Calculated properties

c-indium oxide, defect pair of a carbon atom occupying an oxygen lattice site and a molybdenum atom occupying an indium lattice site, charge +3, C1 symmetry, atom: the defect's C, with 1 O, 1 Mo and 1 In as neighbours / r²SCAN / on-site force constant (stiffest axis, with all other atoms held): 55.6 eV/Å² / on-site force constant (middle axis, with all other atoms held): 15.5 eV/Å² / on-site force constant (softest axis, with all other atoms held): 11.2 eV/Å²
α-quartz SiO2 (P3221), C on O's site next to interstitial H, charge 0, C1 symmetry, atom: the defect's C, with 1 H and 2 Si as neighbours / r²SCAN / on-site force constant (stiffest axis, with all other atoms held): 45.7 eV/Å² / on-site force constant (middle axis, with all other atoms held): 41.9 eV/Å² / on-site force constant (softest axis, with all other atoms held): 7.35 eV/Å²
ordered Hf0.5Zr0.5O2 (Pc), defect pair of a fluorine atom occupying an oxygen lattice site and hydrogen in an interstitial position, polar orthorhombic phase, Hf and Zr in alternate (001) planes, charge -2, at a 3-fold site of O, C1 symmetry, atom: the defect's H, with 2 Zr, 1 Hf, 3 O and 1 F as neighbours / r²SCAN / on-site force constant (stiffest axis, with all other atoms held): 10.7 eV/Å² / on-site force constant (middle axis, with all other atoms held): 6.01 eV/Å² / on-site force constant (softest axis, with all other atoms held): 2.43 eV/Å² / harmonic zero-point energy with H less that with D: 68 meV
4H-silicon carbide, defect pair of a boron atom occupying a silicon lattice site and a carbon self-interstitial, 4H polytype, charge -1, Cs symmetry, atom: the defect's C, with 1 B and 2 C as neighbours / r²SCAN / on-site force constant (stiffest axis, with all other atoms held): 44.4 eV/Å² / on-site force constant (middle axis, with all other atoms held): 18.9 eV/Å² / on-site force constant (softest axis, with all other atoms held): 14.4 eV/Å²
C (Fd-3m), interstitial O, charge 0, C2 symmetry, atom: the defect's O, with 2 C as neighbours / r²SCAN / on-site force constant (stiffest axis, with all other atoms held): 147.3 eV/Å² / on-site force constant (middle axis, with all other atoms held): 33.9 eV/Å² / on-site force constant (softest axis, with all other atoms held): 5.54 eV/Å²
2H-molybdenum disulfide (P63/mmc), defect pair of a phosphorus atom occupying a sulfur lattice site and hydrogen in an interstitial position, 2H polytype, at the measured lattice, charge 0, C3v symmetry, atom: the defect's H, with 1 P as neighbours / r²SCAN / on-site force constant (stiffest axis, with all other atoms held): 22.2 eV/Å² / on-site force constant (middle axis, with all other atoms held): 1.21 eV/Å² / on-site force constant (softest axis, with all other atoms held): 1.20 eV/Å² / harmonic zero-point energy with H less that with D: 64 meV
monoclinic HfO2 (P21/c), C on O's site next to C on O's site, charge +1, at a 3-fold site of O, C1 symmetry, atom: one of the defect's two C, with 1 C and 3 Hf as neighbours / r²SCAN / on-site force constant (stiffest axis, with all other atoms held): 60.8 eV/Å² / on-site force constant (middle axis, with all other atoms held): 14.2 eV/Å² / on-site force constant (softest axis, with all other atoms held): 6.65 eV/Å²
beta-silicon nitride (P63/m), defect pair of a magnesium atom occupying a silicon lattice site and a silicon-on-nitrogen antisite, charge +3, C1 but nearly Cs symmetry, atom: the defect's Si, with 4 N as neighbours / r²SCAN (remark: may depend on the cell's size and k-points) / on-site force constant (stiffest axis, with all other atoms held): 51.2 eV/Å² / on-site force constant (middle axis, with all other atoms held): 35.8 eV/Å² / on-site force constant (softest axis, with all other atoms held): 19.7 eV/Å²
alpha-alumina (R-3c), defect pair of a zirconium atom occupying an aluminum lattice site and hydrogen in an interstitial position, charge 0, C3 symmetry, atom: the defect's H, with 1 Zr, 1 Al and 3 O as neighbours / r²SCAN / on-site force constant (stiffest axis, with all other atoms held): 19.5 eV/Å² / on-site force constant (middle axis, with all other atoms held): 5.12 eV/Å² / on-site force constant (softest axis, with all other atoms held): 5.08 eV/Å² / harmonic zero-point energy with H less that with D: 83 meV
diamond cubic silicon, defect pair of hydrogen in an interstitial position and hydrogen in an interstitial position, charge 0, nearly D2d symmetry, atom: the other of the defect's two H, with 1 H as neighbours / r²SCAN / on-site force constant (stiffest axis, with all other atoms held): 27.4 eV/Å² / on-site force constant (middle axis, with all other atoms held): 1.28 eV/Å² / on-site force constant (softest axis, with all other atoms held): 0.84 eV/Å² / harmonic zero-point energy with H less that with D: 56 meV
IGZO (InGaZnO4) (P2/m), defect pair of a lithium atom occupying a zinc lattice site and hydrogen in an interstitial position, Ga and Zn ordered in rows, charge 0, C1 symmetry, atom: the defect's Li, with 1 H and 5 O as neighbours / r²SCAN / on-site force constant (stiffest axis, with all other atoms held): 7.25 eV/Å² / on-site force constant (middle axis, with all other atoms held): 5.98 eV/Å² / on-site force constant (softest axis, with all other atoms held): 1.81 eV/Å²